## sarcopside-type trinickel bis(orthophosphate)
PBEsol+DMFT at 600 K results
share of a single magnetic ion species in the poorer gap edge's states by dynamical mean field theory (DMFT): 68 %